Calculated properties

CaLa2Se4 (space group #122) by r2SCAN => mean electron effective mass 0.64 electron masses
YAl4N5 (space group #166) by PBE => mean electron effective mass 0.49 electron masses
Ga3PAsSb (space group Imm2) by GLLB-SC => mean electron effective mass 0.06 electron masses
BaSrHf2O6 (space group #225) by PW91 (remark: doubtful: the cell's symmetry or starting geometry may have kept it from a lower structure) => mean electron effective mass 0.47 electron masses
KLiTa2O6 (space group #146), (0001) in-plane biaxial strain of +2.4%, no out-of-plane cell relaxation by rev-vdW-DF2 => mean electron effective mass 0.81 electron masses
WMoS4 (space group #51), P = 3 GPa by optB88-vdW => mean electron effective mass 0.56 electron masses
rutile germania (space group #136), (001) in-plane biaxial strain of -3%, no out-of-plane cell relaxation by PBE => mean electron effective mass 0.24 electron masses
ScYO3 (space group #167), P = 5 GPa by PBE => mean electron effective mass 0.69 electron masses
Ba2OBr2 (space group #65) by r2SCAN => mean electron effective mass 0.61 electron masses
zinc indium selenide (ZnIn2Se4) (space group #39) by PBEsol => mean electron effective mass 0.09 electron masses
In3GaSe2S2 (space group #156) by LDA (remark: doubtful: the gap is so narrow that the bands may be inverted) => mean electron effective mass 0.07 electron masses
SnSi4C5 (space group #160) by PBEsol => mean electron effective mass 0.33 electron masses